Calculated properties

At the GGA-PBE level, AgPt2SbO4 [Immm] shows a density of states within about 0.2 eV of the Fermi energy of 0.820 states/eV per atom.
According to rev-vdW-DF2, Ba2CuO2Te [P4/mmm] (+1% uniaxial strain along [001]) has a density of states within about 0.2 eV of the Fermi energy of 0.379 states/eV per atom, a ΔE vs. the undeformed cell of 0.549 meV/atom and a σ_uniaxial (tensile > 0) of 0.736 GPa.
Experiment gives Mn3Ga (D0_22, I4/mmm) an ordered moment of 3.29 μB (for Mn, 2b site, total magnitude, tilted 21 deg from c-axis, neutron diffraction). At the GGA-PBEsol level, cubic Mn3Ga [No. 225] (remark: not the ground state) shows a density of states within about 0.2 eV of the Fermi energy of 1.366 states/eV per atom, a ⟨v_F⟩ of 1.431 10⁵ m/s, a spin polarization near the Fermi level of 15.26 % and a maximum spin magnetic moment on a single atom of 1.280 μ_B.
At the GGA-PBEsol level, TaVS5 [No. 38] (lattice fixed to that of TaNbS5) shows a density of states within about 0.2 eV of the Fermi energy of 0.671 states/eV per atom, a spin polarization near the Fermi level of 31.22 % and a maximum spin magnetic moment on a single atom of 0.829 μ_B.
At the GGA-PBE level, TbCoGa5 [P4/mmm] (+3.6% biaxial strain in the (100) plane) shows a density of states within about 0.2 eV of the Fermi energy of 0.976 states/eV per atom, a spin polarization near the Fermi level of -67.72 %, a maximum spin magnetic moment on a single atom of 5.721 μ_B, a ΔE vs. the undeformed cell of 23.88 meV/atom and a half-trace of the in-plane stress tensor (compression negative) of 5.573 GPa.
At the LDA level, Ni2GeSi [No. 31] (remark: doubtful) shows a density of states within about 0.2 eV of the Fermi energy of 0.256 states/eV per atom.
According to GGA-PBEsol, a 2D slab of NbWS4 (biaxial strain ε_∥ = +4%) has a density of states within about 0.2 eV of the Fermi energy of 0.389 states/eV per atom, a ΔE vs. the undeformed cell of 44.73 meV/atom and a mean normal membrane stress (tension positive) of 5.624 N/m.
At the revPBE level, PdNi6 [Immm] (+1.6% biaxial strain in the (010) plane, other dimensions held) shows a density of states within about 0.2 eV of the Fermi energy of 1.644 states/eV per atom, a spin polarization near the Fermi level of -81.30 % and a maximum spin magnetic moment on a single atom of 0.701 μ_B.
At the GGA-PBEsol level, TiFeCoNi [No. 25] shows a density of states within about 0.2 eV of the Fermi energy of 0.935 states/eV per atom, a ⟨v_F⟩ of 2.455 10⁵ m/s, a spin polarization near the Fermi level of -56.17 % and a maximum spin magnetic moment on a single atom of 2.478 μ_B.
At the r²SCAN level, Ti2NbMo3 [Cmmm] (+2.4% biaxial strain in the (001) plane) shows a density of states within about 0.2 eV of the Fermi energy of 0.923 states/eV per atom.
At the GGA-PBE level, NaGa4 [No. 139] shows a density of states within about 0.2 eV of the Fermi energy of 0.249 states/eV per atom, an isotropically averaged Drude plasma energy of 5.441 eV, an intraband plasma energy for polarisation parallel to the basal plane of 6.259 eV, a c-axis Drude plasma frequency of 3.236 eV, a direction-averaged ρλ of 17.98 10⁻¹⁶ Ω m² and a ρ_0λ within the basal plane of 13.76 10⁻¹⁶ Ω m².
According to r²SCAN, TaMnRuAl [No. 216] (under biaxial strain of -1.5% in the (001) plane, other dimensions fixed) has a density of states within about 0.2 eV of the Fermi energy of 0.708 states/eV per atom, a ⟨v_F⟩ of 2.386 10⁵ m/s, a spin polarization near the Fermi level of -94.41 % and a maximum spin magnetic moment on a single atom of 1.069 μ_B.
According to optB88-vdW, tantalum mononitride [No. 194] has a density of states within about 0.2 eV of the Fermi energy of 0.264 states/eV per atom and a ⟨v_F⟩ of 4.727 10⁵ m/s.
According to LDA, a 2D slab of TaInPI has a density of states within about 0.2 eV of the Fermi energy of 0.468 states/eV per atom.
According to GGA-PBEsol, CrMnB8 [No. 12] (under biaxial strain of +1.5% in the (001) plane, other dimensions fixed) has a density of states within about 0.2 eV of the Fermi energy of 0.182 states/eV per atom, a spin polarization near the Fermi level of 30.38 %, a maximum spin magnetic moment on a single atom of 0.572 μ_B, a ΔE vs. the undeformed cell of 6.489 meV/atom and a half-trace of the in-plane stress tensor (compression negative) of 9.845 GPa.
At the revPBE level, CuInO2 [P4mm] (at 8 GPa) shows a density of states within about 0.2 eV of the Fermi energy of 0.267 states/eV per atom and a ⟨v_F⟩ of 6.054 10⁵ m/s.
According to GGA-PBEsol, TaSnS4 [No. 65] (at 3 GPa) has a density of states within about 0.2 eV of the Fermi energy of 0.270 states/eV per atom.
At the WC level, rhombohedral elemental antimony (-0.75% [1-100] uniaxial strain) (remark: doubtful) shows a density of states within about 0.2 eV of the Fermi energy of 0.071 states/eV per atom.
According to LDA, 1T-TaS2 [P-3m1] (-1% uniaxial strain along [1-100]) has a density of states within about 0.2 eV of the Fermi energy of 0.461 states/eV per atom, a ⟨v_F⟩ of 5.651 10⁵ m/s, a ΔE vs. the undeformed cell of 0.968 meV/atom and a σ_uniaxial (tensile > 0) of -1.903 GPa.
At the GGA-PBE level, Cd2CrO4 [No. 139] shows a density of states within about 0.2 eV of the Fermi energy of 0.326 states/eV per atom, a spin polarization near the Fermi level of 88.14 % and a maximum spin magnetic moment on a single atom of 1.813 μ_B.
According to LDA, Mo2RhNiAl4 [No. 166] has a density of states within about 0.2 eV of the Fermi energy of 1.073 states/eV per atom, an elastic stiffness c11 of 266.2 GPa, an elastic stiffness c12 of 153.5 GPa, an elastic stiffness c13 of 137.7 GPa, an elastic stiffness c33 of 305.3 GPa and an elastic stiffness c44 of -33.41 GPa.
According to GGA-PBEsol, CaZrCo4Si4 [C2/m] (-2.25% uniaxial strain along [010]) (remark: doubtful: the average over energy may be far from the value at the Fermi level itself, and can even change the other way) has a density of states within about 0.2 eV of the Fermi energy of 0.543 states/eV per atom.
According to GGA-PBE, Ru2PtNi [No. 99] (+2.4% (001) biaxial strain) has a density of states within about 0.2 eV of the Fermi energy of 1.359 states/eV per atom, a ⟨v_F⟩ of 3.407 10⁵ m/s, a ΔE vs. the undeformed cell of 16.74 meV/atom and a half-trace of the in-plane stress tensor (compression negative) of 8.027 GPa.
Experiment gives unstrained CoPt (CuAuI type, P4/mmm) an ordered moment of 1.6 μB (for Co, atomically ordered). At the GGA-PBEsol level, L11 CoPt (-3% [0001] uniaxial strain) shows a density of states within about 0.2 eV of the Fermi energy of 1.083 states/eV per atom, a ⟨v_F⟩ of 3.823 10⁵ m/s, a spin polarization near the Fermi level of -64.08 %, a maximum spin magnetic moment on a single atom of 1.823 μ_B and a σ_uniaxial (tensile > 0) of -11.82 GPa.
At the GGA-PBEsol level, B2 ScMg [No. 221] shows a density of states within about 0.2 eV of the Fermi energy of 1.226 states/eV per atom and a ⟨v_F⟩ of 3.219 10⁵ m/s.
At the GGA-PBEsol level, cadmium germanium nitride [No. 160] (at 12 GPa) (remark: doubtful) shows a density of states within about 0.2 eV of the Fermi energy of 0.084 states/eV per atom.
At the GGA-PBE level, TiTaNbN3 [Imm2] (+2.4% shear strain between [010] and [100]) shows a density of states within about 0.2 eV of the Fermi energy of 0.423 states/eV per atom.
At the LDA level, rock-salt lanthanum monosulphide [No. 225] shows a density of states within about 0.2 eV of the Fermi energy of 0.460 states/eV per atom and a ⟨v_F⟩ of 8.711 10⁵ m/s.
At the GGA-PBE level, Ni3Sn4 [No. 12] (-1% [010] uniaxial strain) shows a density of states within about 0.2 eV of the Fermi energy of 0.432 states/eV per atom, a ΔE vs. the undeformed cell of 0.538 meV/atom and a σ_uniaxial (tensile > 0) of -0.927 GPa.
At the AM05 level, Sr2TiRuO6 [No. 87] (-1.6% (001) biaxial strain) shows a density of states within about 0.2 eV of the Fermi energy of 0.339 states/eV per atom, a spin polarization near the Fermi level of -29.35 % and a maximum spin magnetic moment on a single atom of 1.269 μ_B.
At the GGA-PBE level, Fe2Co3Ni3 [No. 99] shows a density of states within about 0.2 eV of the Fermi energy of 0.766 states/eV per atom, a spin polarization near the Fermi level of -54.92 % and a maximum spin magnetic moment on a single atom of 2.682 μ_B.
According to r²SCAN, CoNiSi4 [No. 166] (-1% (0001) biaxial strain) has a density of states within about 0.2 eV of the Fermi energy of 0.165 states/eV per atom, a ΔE vs. the undeformed cell of 3.320 meV/atom and a half-trace of the in-plane stress tensor (compression negative) of -4.226 GPa.